Calculated properties

We ran r²SCAN on the bismuth copper cobalt oxide BiCu$_{3}$Co$_{4}$O$_{12}$ (Im$\bar{3}$, no. 204) and found that its volume is 9.0 Å³/atom.
We ran r²SCAN on the cobalt chromium nitride CoCrN$_{2}$ (P$\bar{4}$m2, no. 115) and found that its volume is 10.3 Å³/atom.
When NaCo2F6 (C2) is calculated with r2SCAN+U, the volume is 12.3 Å³/atom.
When U6Co6Ni3B4 (P6/mmm) is calculated with r²SCAN, the volume is 12.9 Å³/atom.